amorphous In-Ga-Zn oxide (In:Ga:Zn = 2:1:1), hydroxyl's H at an O vacancy holding two H (charge +2) | r2SCAN (remark: such values missed their lab check, which had only other elements; a learned potential made the glass; some sites include a lasting rearrangement of the glass) | mean magnitude of the ²H quadrupolar coupling constant C_Q over 7 sites: 0.234 MHz | unsigned quadrupolar coupling C_Q of the ²H nucleus, lowest value among 7 sites: 0.177 MHz | magnitude of the ²H NQCC C_Q, highest of 7 sites: 0.290 MHz | SD (1σ) of abs(C_Q) for ²H over 7 sites: 0.043 MHz
amorphous InGaZnO4 (a-InGaZnO4), In atom (bonded to 5 O; 2.22 Å from the defect) at an O vacancy (charge +2; the missing O was bonded to 1 In and 3 Zn; nearest metals Zn at 2.0 Å, In at 2.2 Å, Zn at 2.4 Å, Zn at 2.7 Å and Zn at 3.3 Å) | r2SCAN (remark: such values missed their lab check, which had only other elements; a learned potential made the glass; includes a lasting rearrangement of the glass) | ¹¹⁵In quadrupole coupling C_Q (eQV_zz/h): 302 MHz | asymmetry parameter of the nuclear quadrupole interaction: 0.29
RuAl in Pm-3m, Ge on Al's site at the antiphase boundary on (110), with a shift of 1/2[1-11], after sliding sideways from the ideal structure | r2SCAN (remark: not checked against measurements) | segregation energy at the site closest to the fault plane (negative = bound): 0.169 eV | E_seg at the most stable site near the fault, negative for binding: 0.016 eV
a single Ru adatom on Ta(110) with Ag in a quarter of its top layer | r²SCAN+rVV10 (remark: the added element's arrangement is assumed) | d_min(adatom–Ta) at the lowest-energy adsorption site: 2.42 Å | height above the topmost atom of the clean surface at the most stable adsorption site: 1.62 Å | Bader charge in the ground-state adsorption site: -0.89 e | magnitude of the adatom's Hirshfeld magnetic moment (spin only) at the lowest-energy site: 0.00 Bohr magnetons
reaction CBr3(g) + e⁻ → CBr2⁻(g) + Br(g) | B2GP-PLYP-D3(BJ)//ωB97X-D3(BJ) (remark: not checked against measurements) | reaction threshold energy from thermochemistry at 0 K: 0.41 eV
gas-phase addition reaction of MoOF4 with SiH2Cl2 giving Mo(SiH2ClO)ClF4 | ωB97X-D3(BJ) | ΔS_r(T = 298 K, P = 1 bar): -153.9 J/(mol K) | ZPE contribution to the enthalpy of reaction: 3.9 kJ/mol
gas-phase ion-pair formation e⁻ + In(CH2SiMe3)Cl2 → In(CH2SiMe3)Cl⁺ + Cl⁻ + e⁻ | PBE0-D3(BJ)//ωB97X-D3(BJ) (remark: not checked against measurements) | reaction threshold energy from thermochemistry at 0 K: 6.94 eV
[Co(C6H5O3)(H2O)4]+ (solvent: water), octahedral, quartet, ligand bound by 1 carbonyl O and 1 phenolic O; ligand, in any protonation state: maltolate | ωB97M-V/SMD//B3LYP-D4 with no outer waters | highest occupied molecular orbital (HOMO) energy: -8.165 eV | lowest unoccupied MO energy (orbital may be spatially diffuse): 0.479 eV | continuum solvation free energy ΔG_solv: -323.2 kJ/mol | dipole moment in the center-of-mass frame: 13.02 D
β-Si3N4 in P6_3/m, #176, vacancy–carbon complex (VN–CN), -1 charge state, S = 1/2, on a 3-fold coordinated N site (mean N–Si distance 1.73 Å) and a 3-fold one (mean N–Si distance 1.74 Å), near-Cs symmetry | r²SCAN on HSE06 geometries | total spin population on the C atoms: 0.01 electrons | total spin population on the N atoms: 0.29 electrons | total spin population on the Si atoms: 0.70 electrons
fourth intermediate in the aqueous cleavage of the Si-N bond of Si(NH2)2(OH)-NHSiH3 (a cluster model of silicon nitride) by acetic acid, 3 further explicit waters, etchant at 1 mol/L, associative path; at this point: adduct | B3LYP-D4/C-PCM | distance between the central Si and the leaving N: 1.773 Å
a free-standing (101) film of 8 cation layers cut from polar orthorhombic (Pca21) HfO2, polar axis c, with 1 × (F⁻ added on the positive face and H⁺ added on the negative face) per 36 Å² cell | r²SCAN+rVV10 (remark: not checked against measurements; sensitive to the arrangement of H; the k-mesh can miss a band edge) | ionization potential of the positively poled surface: 6.95 eV | ionization potential of the negatively polarized surface: 6.06 eV | electron affinity of the positive polar surface: 2.52 eV | electron affinity (EA) on the face with negative polarisation charge: 1.63 eV | computed E_g (counting any surface states): 4.43 eV
clean GaAs(110), etch step Cl2(g) → Cl (on 1 As) + Cl (on 1 Ga) (Cl2 breaking its Cl-Cl bond), 1.35 nm² surface cell | HSE06-D3(BJ)//r²SCAN+rVV10 (remark: not checked against measurements; a barrierless path may exist) | barrier height measured from the initial state of the reaction path: 0.08 eV | transition state energy with respect to the separated reactants: -0.43 eV | barrier height for the reverse reaction: 2.48 eV
RuScGe in P-62m, #189, r2SCAN-relaxed structure | HSE06 + Boltzmann transport with a constant mean free path (remark: not checked against measurements) | orbital MR (B ⊥ I, Bλ = 100 T nm, three-axis average): 1.1 % | orbital MR (B ⊥ I, Bλ = 1000 T nm, three-axis average): 39 % | orbital LMR at B × MFP = 100 T nm (mean of three axes): 0.60 % | orbital LMR at B × MFP = 1000 T nm (mean of three axes): 15 %
perovskite KTaO3, (001) film at +2% biaxial strain, space group Amm2, pseudocubic axes a ≤ b | r²SCAN+rVV10 (remark: not checked against measurements) | average polar shift of Ta in the a direction: 0.101 Å | mean polar displacement Δ_Ta along b: 0.101 Å | mean Ta polar displacement along the c axis: 0.000 Å
the intermediate in the aqueous cleavage of the B-O bond of B(OH)2-OSi(OH)3 (a cluster model of borosilicate glass) by NH2O⁻, 3 further explicit waters, etchant at 1 mol/L, associative path; at this point: adduct | B3LYP-D4/C-PCM | distance between the central B and the leaving O: 1.476 Å
Ta(CH3O)4* → Ta(CH3O)3* + CH3O* on Al-terminated Al3Ta(110) | r²SCAN+rVV10//rev-vdW-DF2 (remark: the same calculation in rev-vdW-DF2 missed its lab check) | activation barrier relative to the adsorbed reactant: 1.19 eV
single N2 molecule in an interstitial position in amorphous In2O3, q = 0, N2 molecule with no N–metal bonds | r2SCAN (remark: a learned potential made the glass) | interatomic distance in the N–N bond: 1.098 Å | highest local vibrational mode frequency of the defect (harmonic, frozen host): 2343 cm^-1 | average net Bader charge on that N: -0.06 e
the reaction CH3CH* → CH2CH* + H* on Si-terminated tetragonal MoSi2(112) | r²SCAN+rVV10//rev-vdW-DF2 (remark: the same calculation in rev-vdW-DF2 missed its lab check) | activation barrier relative to the adsorbed reactant: 1.19 eV
1-methoxy-2-methyl-2-propanol adsorbed on bare Cu(111), non-dissociative adsorption, θ = 1.14 nm⁻² | r²SCAN+rVV10 | deformation energy of the substrate: 0.04 eV | E_def(adsorbate): 0.03 eV | interaction energy of adsorbate and substrate frozen in their adsorbed geometries: -0.98 eV | change in nonlocal dispersion energy on adsorption: -0.50 eV
amorphous SiO2 with 4.1 OH per nm², Hf atom (in ClHf; bonded to Cl, and to 3 O of the surface) of the adsorbed product of the step O-H* + (O)2HfCl2* → (O)3HfCl* + HCl (earlier: HfCl4 binds at O-H and loses Cl as HCl, then the grafted group loses Cl as HCl to another O-H), coverage 0.69 per nm² | r²SCAN+rVV10 (remark: one small patch, and a learned potential made the glass; the surface is metastable, as it has a lower form; the product may have lower forms) | Hf–Cl bond length: 2.33 Å | min. Hf-O bond length (to surface): 1.89 Å | longest Hf–O(surf) bond length: 1.98 Å | z coordinate relative to the highest non-hydrogen atom of the slab without adsorbate: 0.3 Å
C in Fd-3m, #227, C recoil, individual trajectory, 184-atom cell, T = 0 K, struck atom bound to 4 C atoms and given 35.7 eV of kinetic energy, directed about 3° from [111] and 3° from the direction of a bonding partner, C atom 1.5 Å forward along the recoil axis at a lateral offset of 0.1 Å | r2SCAN (remark: not checked against measurements) | maximum potential energy along the trajectory relative to the perfect crystal: 28.57 eV
sinoite (Si2ON2), silicon-site lanthanum (LaSi) | r²SCAN with HSE06 band edges (remark: the carriers may be the host's own; such peaks were too low in GaN; this method missed its lab check on levels) | PL peak position for radiative electron capture by the 0 charge state: 2.98 eV
Si in Fd-3m, #227, (111)[1-10] shear loading, all other σ_ij = 0 | r2SCAN | minimum phonon frequency over q-points commensurate with a small supercell at a shear strain of 24.5% (excluding acoustic modes at Γ, imaginary given as negative): 3.39 THz
Y adatom defect on a suspended 1T-SnS2 monolayer | dielectric-dependent range-separated hybrid r²SCAN (remark: depends on the cell's size; such values missed their lab check) | (-/0) defect level above the top of the valence band: 3.16 eV | (-/0) defect level below the bottom of the conduction band: 0.43 eV | ε(0/-1) vs. vacuum: -4.87 eV
a-Ga-Zn-O (cation ratio Ga:Zn = 5:1), Ga atom (bonded to 4 O; 3.22 Å from the defect) at interstitial H (charge -1; as H on metal; nearest metals Ga at 1.6 Å, Ga at 2.4 Å, Ga at 2.9 Å, Ga at 3.0 Å and Zn at 3.1 Å) | r2SCAN (remark: such values missed their lab check; a learned potential made the glass; usually not the lowest form at this charge; the sign means little, as η is near 1) | ⁷¹Ga QCC (C_Q): 15.4 MHz | asymmetry parameter of the nuclear quadrupole interaction: 0.95
SiCl2SiCl3 surface species on ScSi(010) with Sc and Si in the topmost layer (axis lengths c < a < b) | rev-vdW-DF2 (remark: this method missed its lab check; a bond is so stretched that an adsorbate may be little more than its pieces) | energy of formation from HCl(g), SiH4(g) and H2(g): -7.09 eV
AlNi in Pm-3m, #221, ledge along [1-10] on the (110)-oriented surface, unreconstructed single-layer step, vicinal (2 2 -1) surface, terrace width 5.7 Å, second most stable edge termination in PBEsol at mid-range chemical potentials, lowest-coordinated atom Ni (CN 7), deficit of 0.5 Al atoms per period relative to bulk and terraces | PBEsol | decrease in step formation energy per step period upon structural relaxation: 200 meV | number of missing neighbors within 2.98 Å per step period, in excess of those of the terraces: 4 | repeat distance along the step: 4.05 Å | step height h: 2.02 Å
free-standing ML β-ZrNCl containing one N_Zr point defect | dielectric-dependent range-separated hybrid r²SCAN (remark: such values missed their lab check) | (2-/-) defect level above the top of the valence band: 3.48 eV | (2-/-) defect level below the bottom of the conduction band: 0.40 eV | ε(-1/-2) vs. vacuum: -4.49 eV | (-/+) defect level above the top of the valence band: 2.06 eV | (-/+) defect level below the bottom of the conduction band: 1.82 eV | ε(+1/-1) vs. vacuum: -5.91 eV
gas-phase reaction C6H5NH2 + Si(NH2)(OSiH3)3 → NH3 + Si(OSiH3)3(NHC6H5), second reactant: a molecular model of an amino group on oxide; surface modeled: silicon oxynitride | ωB97X-D3(BJ) | d(H–N) of the new bond in the first product: 1.01 Å | Mayer's bond order for the new hydrogen-nitrogen bond in the first-listed product: 1.00 | d(Si–N) of the new bond in the second product: 1.71 Å | Si–N Mayer bond order in the second product (new bond): 1.18 | Hirshfeld atomic charge of silicon at the reaction centre in the second product: 0.59 e
Si0.5Ge0.5(100)-(2×1) surface with one H on each dimer atom, after F has replaced 0.8 H per nm², reaction H(surface) + 1/2 F2(g) → F(surface) + 1/2 H2(g), 1.23 nm² surface cell | RPBE//r²SCAN+rVV10 (remark: r2SCAN+rVV10 missed its lab check on metals; one random arrangement of the alloy) | ΔE_r averaged over coverage from 0 to this value: -3.55 eV
model native oxide of Cu: Cu2O(100), bridging OH coverage 5.6 per nm², tetrakis(tert-butoxo)hafnium adsorbed, 1.43 nm² supercell | r²SCAN+rVV10 (remark: not checked against measurements; crowded by its periodic images; includes a rearrangement of the surface) | E_ads of the molecule (negative = bound): -1.46 eV
Ti-doped monoclinic HfO2 (P21/c) with 12.5% of cation sites substituted, epitaxially strained to the (111) plane of the polar phase at 0% biaxial strain, in its own lowest-energy orientation, single Hf28Ti4O64 SQS | LDA (remark: not checked against measurements) | pseudocubic lattice parameter, shortest axis: 4.977 Å | middle pseudocubic lattice parameter: 5.080 Å | longest cell edge in the pseudocubic setting: 5.311 Å